HSE06 on r2SCAN geometries run on amorphous In-Ga oxide (In:Ga = 1:2), O atom (bonded to 1 In and 3 Ga; to 1 In and 2 Ga without the defect; 2.65 Å from the defect) at an O vacancy (charge +2; the missing O was bonded to 3 Ga; nearest metals Ga at 1.8 Å, Ga at 2.1 Å, Ga at 2.8 Å, In at 3.1 Å and Ga at 3.5 Å) (remark: such values missed their lab check; a learned potential made the glass; the sign means little, as η is near 1) finished: quadrupole coupling C_Q of ¹⁷O = 1.95 MHz
HSE06 on r2SCAN geometries run on InGaZnO4 in the amorphous state, O atom (bonded to 2 In and 2 Zn; 2.99 Å from the defect) at an O vacancy with one H 4.1 Å away (charge -1; as H on metal; the missing O was bonded to 2 Ga and 1 Zn; the metals nearest to the vacant site are In at 2.0 Å, In at 2.1 Å, In at 2.4 Å, Ga at 2.8 Å and Ga at 3.5 Å) (remark: such values missed their lab check; a learned potential made the glass; it may ionize in a larger cell; metals trap two of the electrons, and in HSE06 such forms are almost never as stable as charge +1) finished: quadrupole coupling C_Q of ¹⁷O = -3.81 MHz